Computed values

## SrGeO3 [P21/c], (001) surface, ending in SrO over O
r²SCAN results
surface energy: 0.64 J/m²

## (101) tetragonal Ca₅Bi₃O surface [No. 140], outermost layer half a layer of Ca, subsurface Bi
r2SCAN+rVV10 results
work function: 2.75 eV

## trigonal Ba₅Ta₄O₁₅ [No. 164], V_{O} defect, site 6i at 0.16 0.84 0.39
HSE06 results
remark: further charges may be stable
transition level above valence band (+2/+1): 3.71 eV
transition level below conduction band (+2/+1): 0.82 eV
transition level above valence band (+1/0): 4.26 eV
transition level below conduction band (+1/0): 0.27 eV

## (101) tetragonal Ag₂CdGeS₄ surface [No. 121], outermost layer half a layer of Cd, subsurface S
r²SCAN results
tensile surface stress averaged over directions: -0.2 N/m

## YAP (yttrium orthoaluminate), Yᵢ defect
r2SCAN with HSE06 band edges results
transition level above valence band (0/-1): 6.55 eV
transition level below conduction band (0/-1): 0.81 eV
transition level above valence band (-1/-2): 6.82 eV
transition level below conduction band (-1/-2): 0.54 eV
transition level above valence band (-2/-3): 7.18 eV
transition level below conduction band (-2/-3): 0.18 eV

## LaPrMgPb [F-43m], neutral Pb vacancy, Pb-rich
r²SCAN results
formation energy: 2.58 eV

## monoclinic Ba₂ZnO₃ [No. 15], Cr_{Zn} defect
HSE06 results
transition level above valence band (+3/+2): 0.49 eV
transition level below conduction band (+3/+2): 3.92 eV
transition level above valence band (+2/+1): 2.29 eV
transition level below conduction band (+2/+1): 2.12 eV
transition level above valence band (+1/0): 2.97 eV
transition level below conduction band (+1/0): 1.44 eV

## alpha-tin monosulfide
r2SCAN+rVV10 results
formation energy: -0.52 eV per atom
experimental value: formation enthalpy = -25 kcal/mol, or -0.542 eV/atom (298 K)

## delafossite AgScO2 [R-3m], (01-15) surface, ending in half a plane of Ag over O
r²SCAN results
empty surface states below conduction bottom: 0.47 eV
tensile surface stress averaged over directions: 0.5 N/m

## (01-12) ilmenite magnesium titanate surface, outermost layer O, subsurface O and MgTi
r²SCAN results
outer atoms move out from slab middle (O): -0.05 Å

## SrVO3 [P21/m]
r2SCAN+U results
theoretical band gap: 1.13 eV

## spinel magnesium indium sulfide, V_{Mg} defect, in the growth that favours it most
r2SCAN with HSE06 band edges results
remark: further charges may be stable
formation energy with Fermi level in mid gap: 1.12 eV